Cs2LiNpCl6 (Fm-3m, no. 225) | hybrid DFT (HSE06) | calculated band gap: 3.73 eV
Sr2CoTaO6 (Fm-3m), W on Ta's site, in the growth that favours it most | r2SCAN with HSE06 band edges (remark: further charges may be stable) | formation energy with Fermi level at valence band top (charge +1): -2.12 eV | formation energy with Fermi level at valence band top (charge 0): 1.15 eV
Ba2MnF6 (I4/mmm, no. 139) | r2SCAN + spin-orbit coupling | orbital moments (spins along c, Mn): 0.002 μB | orbital moments (spins along [110], Mn): 0.002 μB
BaCuO2(O2) (P-1), at 300 K | DFT (r2SCAN) | four phonon percent of heat carrying phonons scattering: 9 | tunnelling percent of conductivity: 6